First-principles data

Compound & Space group & Case & Theory & Remark & Result \\
\hline
tetragonal BaAgCuSb2(100) & P4/nmm, no. 129 & 4.7-Å-thick slab & HISS & - & workfunction 3.86 eV \\
tetragonal Hf7NbRh2Zn2 & P4mm, no. 99 & pair arrangement: intermediate & HISS & doubtful: it includes the strain energy of another functional's geometry & pair interaction energy (negative = attractive) 0.049 eV \\
trigonal SrPtWO6 & P312, no. 149 & neutral fluorine interstitial defect (F_{i}), supercell size: 27 atoms, reference: pure elements & r2SCAN+D3(BJ)-ATM & - & E_form -0.89 eV \\
triclinic SbBO3 & P-1, no. 2 & free-standing 2D crystal, 1-layer & PET-OMat-S+D3(BJ) (machine-learned potential) & - & energy of cleavage 0.37 J/m² \\
tetragonal Sr2Pt3Ga4Sn & P-4m2, no. 115 & neutral vacant gallium site (Va_{Ga}) (site 1 of 3), supercell size: 30 atoms, reference: pure elements & PET-OMAD-S (machine-learned potential) & - & E_form 1.77 eV \\
tetragonal MgNb2Ir3 & P4/mmm, no. 123 & - & PET-OMat-S (machine-learned potential) & - & ΔEf -0.49 eV per atom \\
rhombohedral Ru2Pt3(10-11) & R-3m, no. 166 & 9.4-Å-thick slab & r2SCAN+SOC & - & mean density of states in a window of roughly ±0.2 eV centred on EF 1.220 states/eV per atom \\
monoclinic In5P4Sb & Cm, no. 8 & - & r²SCAN & - & CBM effective mass 0.05 m₀ \\
orthorhombic BaCu3O4 & Cmmm, no. 65 & selenium atom occupying a copper lattice site (Se_{Cu}) (site 2 of 2), 1 out of 12 & r2SCAN+rVV10 & - & total spin magnetic moment of the cell 3 μB; maximum local spin moment 0.593 μB \\
NaSmSe2 & R-3m & (11-20) surface, 4.2 Å film & PET-OMat-S (machine-learned potential) & - & surface energy 0.50 J/m² \\
tetragonal CeCu2Si2 & I4/mmm, no. 139 & neutral vacant copper site (Va_{Cu}), supercell size: 25 atoms, reference: pure elements & SevenNet-0 (machine-learned potential) & - & E_form 1.01 eV \\
pyrochlore lanthanum stannate & - & strontium atom occupying a lanthanum lattice site (Sr_{La}), 1 out of 8 & PBEsol & doubtful: the moment doesn't fit the electron count, so bands are partly filled on this k-mesh & total spin magnetic moment of the cell 0.664 μB; maximum local spin moment 0.062 μB \\
orthorhombic Ga5NAs4(100) & Imm2, no. 44 & 7.7-Å-thick slab & r2SCAN+SOC & doubtful: it includes the strain energy of another functional's geometry & surface energy 0.58 J/m² \\
Ti6CuRhPt4 & I4/mmm & - & r²SCAN & - & shear sound speed (polycrystalline) 2.490 km/s; θD from the mean sound velocity 337.7 K \\
trigonal Cs3As2Cl9 & P-3m1, no. 164 & potassium atom occupying a cesium lattice site (K_{Cs}) (site 2 of 2), 11.1% K-doped & HSE06 & - & theoretical largest eigenvalue gap in the neighborhood of the Fermi level 3.435 eV; theoretical HOMO-LUMO energy gap ΔEHL 3.435 eV \\
monoclinic Y2Ni2Al3Ga & Cm, no. 8 & - & LDA & doubtful: it includes the strain energy of another functional's geometry & energy of mixing ΔE_mix (reference states: YNiGa2 and YNiAl2, both in space group Cmcm) -1.600 meV atom⁻¹ \\